Computed values

| Compound | System | Functional | Remark | Result |
|---|---|---|---|---|
| amorphous indium zinc oxide (5:1 In:Zn) with one O replaced by N | Fermi level at the CB minimum, reservoirs ½N2 and ½O2 | r²SCAN | a learned potential made the glass; not checked against measurements, and a related check on crystals missed | SD of E_form over sites (charge state -1) 0.27 eV |
| substitutional H on an O site in amorphous tin zinc oxide (Sn/Zn = 1/2) | Fermi level at the CB minimum, reservoirs ½O2 and ½H2 | HSE06 | a learned potential made the glass; not checked against measurements | SD of E_form over sites (charge state +1) 0.27 eV |
| single F-for-O substitution in an amorphous oxide with cation composition In:Ga:Zn = 1:3:6 | Fermi level at the CB minimum, reservoirs ½F2 and ½O2 | r²SCAN | a learned potential made the glass; not checked against measurements | SD of E_form over sites (charge state +1) 0.28 eV |
| V_O+H defect, one H occupying the O vacancy, in amorphous In2O3 (cells of 150 atoms) | Fermi level at the CB minimum, reservoirs ½O2 and ½H2 | DD-PBE0 | a learned potential made the glass; not checked against measurements | SD of E_form over sites (charge state +1) 0.28 eV |
| F on O's site in amorphous Ga-Zn oxide (Ga:Zn = 2:1) | Fermi level at the conduction band minimum, against ½F2 and ½O2 | HISS | a learned potential made the glass; not checked against measurements | SD of E_form over sites (charge state +1) 0.43 eV; SD of E_form over sites (charge state -1) 0.66 eV |
| an O vacancy in amorphous In-Ti oxide (In:Ti = 5:1) | Fermi level at the conduction band minimum, against ½O2 | HSE06 | a learned potential made the glass; not checked against measurements; single trapped electrons weren't searched, and may be lower in hybrids; some of its traps are shallow in r2SCAN, and may ionise in a larger cell | SD of E_form over sites (charge state 0) 0.62 eV |
| substitutional H on an O site in amorphous indium lanthanum oxide (In/La = 5/1) | Fermi level at the CB minimum, reservoirs ½O2 and ½H2 | HISS | a learned potential made the glass; not checked against measurements | SD of E_form over sites (charge state +1) 0.28 eV |
| substitutional H on an O site in amorphous indium aluminum oxide (In/Al = 2/1) | Fermi level at the CB minimum, reservoirs ½O2 and ½H2 | HISS | a learned potential made the glass; not checked against measurements; some of its traps are shallow in r2SCAN, and may ionise in a larger cell; at some sites another trap is over 1 eV lower | SD of E_form over sites (charge state -1) 0.80 eV |
| an O vacancy holding one H in amorphous SnO2 | Fermi level at the conduction band minimum, against ½O2 and ½H2 | r²SCAN | a learned potential made the glass; not checked against measurements | SD of E_form over sites (charge state +1) 0.48 eV |